Calculated properties

compound & space group & system & method & strain normal to the (0001) plane [%] \\
\hline
Na2LiSbO4 & P-6m2 & +0.5% biaxial strain in the (0001) plane & DFT-PBEsol & -0.438 \\
h-boron nitride & - & (0001)-plane biaxial strain: -2.4% & rVV10 & -0.411 \\
trigonal Ga5AlN6 & No. 157 & (0001)-plane biaxial strain: +4.5% & DFT-PBEsol & -2.188 \\
trigonal MgHgZn2S4 & No. 156 & (0001)-plane biaxial strain: -1.2% & DFT-PBE & 0.857 \\
rhombohedral MnZrO3 & No. 161 & (0001)-plane biaxial strain: -1% & DFT-PBE & 1.044 \\
Mg5In & P-62m & +2.4% biaxial strain in the (0001) plane & DFT-PBE & -1.805 \\
rhombohedral aluminium sulfide (Al2S3) & No. 167 & (0001)-plane biaxial strain: +1% & DFT-PBE & -0.572 \\
rhombohedral Hf2CN & No. 166 & (0001)-plane biaxial strain: +0.5% & DFT-PBEsol & -0.304 \\
ScIn2GaO6 & R3 & +2% biaxial strain in the (0001) plane & DFT-PBE & -1.769 \\
rhombohedral NiTiCl6 & No. 146 & (0001)-plane biaxial strain: -3% & rev-vdW-DF2 & 1.274 \\
hexagonal VTaSe4 & No. 187 & (0001)-plane biaxial strain: -1% & PBE+D3(BJ) & 0.459 \\
trigonal NbSnS2Se2 & No. 156 & (0001)-plane biaxial strain: +1.6% & rev-vdW-DF2 & -1.065 \\